Within PBEsol on r²SCAN geometries, B substituted at the Ta position in non-crystalline TaB₂ (site-averaged) (remark: not checked against measurements; a learned potential made the glass; some hops differ from the host atom's; only 2 sites gave a value; sites were chosen for an easy hop of the host's atom) is found to have an activation energy of the vacancy hop relative to Ta's own (barrier difference less binding) of -2.16 eV.

Within r²SCAN, Y substituted at the Ta position in non-crystalline TaC (site-averaged) (remark: not checked against measurements; a learned potential made the glass; some hops end in hardly any well; some hops differ from the host atom's; sites were chosen for an easy hop of the host's atom) is found to have an activation energy of the vacancy hop relative to Ta's own (barrier difference less binding) of -1.67 eV.